* perovskite KCoF3 (space group Pm-3m): DFT-r2SCAN cohesive energy 4.26 eV per atom
* RbSb (space group P212121): r²SCAN+rVV10 cohesive energy 2.38 eV per atom
* barium manganese fluoride (space group Cmc2$_{1}$): r²SCAN+rVV10 cohesive energy 5.12 eV per atom
* hexagonal lanthanum bromide, geometry from r2SCAN plus rVV10 nonlocal correlation: diffusion Monte Carlo cohesive energy 4.51 eV per atom; vs lab value: cohesive energy = 4.32 eV per atom (heats of formation)
* FePb$_{4}$Sb$_{6}$S$_{14}$ (space group P2$_{1}$/c): r²SCAN+rVV10 cohesive energy 3.54 eV per atom
* Hf5Sn3 (space group P63/mcm), on the r2SCAN structure: RPA cohesive energy 5.63 eV per atom
* Ba2ZrS4 (space group I4/mmm): DFT-r2SCAN cohesive energy 5.31 eV per atom
* LiBa4Ta3O12 (space group P63mc): r²SCAN+rVV10 cohesive energy 6.80 eV per atom
* osmium digermanide (space group C2/m): DFT-r2SCAN cohesive energy 5.35 eV per atom
* KOH (space group P21/c): DFT-r2SCAN cohesive energy 3.44 eV per atom; vs lab value: KOH (P21/m): cohesive energy = 980.82 kJ/mol, or 3.3885 eV per atom (enthalpy of atomisation at 298.15 K)
* zinc-blende BeS (space group F-43m): DFT-r2SCAN cohesive energy 4.60 eV per atom; vs lab value: cohesive energy = 824 kJ/mol (heats of formation)
* KYbW2O8 (space group C2/c): r²SCAN+rVV10 cohesive energy 6.28 eV per atom
* AgVO$_{8}$I$_{2}$ (space group Pccn): r²SCAN+rVV10 cohesive energy 3.79 eV per atom
* EuK$_{2}$SiSe$_{5}$ (space group P2$_{1}$/c): DFT-r2SCAN cohesive energy 3.64 eV per atom
* vanadium(III) chloride (space group R-3): r²SCAN+rVV10 cohesive energy 3.91 eV per atom; vs lab value: cohesive energy = 3.76 eV per atom (heats of formation)
* kagome Sn$_{2}$Fe$_{3}$: DFT-r2SCAN cohesive energy 4.03 eV per atom
* CoLuC$_{2}$ (space group Amm2): DFT-r2SCAN cohesive energy 6.42 eV per atom
* rocksalt rubidium hydride (space group Fm-3m): r²SCAN+rVV10 cohesive energy 1.86 eV per atom; vs lab value: cohesive energy = 1.82 eV per atom
* 1T-chromium ditelluride: r²SCAN+rVV10 cohesive energy 3.28 eV per atom
* monoclinic strontium aluminate: DFT-r2SCAN cohesive energy 6.23 eV per atom
* pyrite-type PtSb2 (space group Pa-3): r²SCAN+rVV10 cohesive energy 4.43 eV per atom
* B2 nitinol (space group Pm-3m): r²SCAN+rVV10 cohesive energy 5.24 eV per atom
* MnSO4 (space group Cmcm): DFT-r2SCAN cohesive energy 4.65 eV per atom
* 1T-tin disulfide: DFT-r2SCAN cohesive energy 3.55 eV per atom; vs lab value: cohesive energy = 3.49 eV per atom (heats of formation)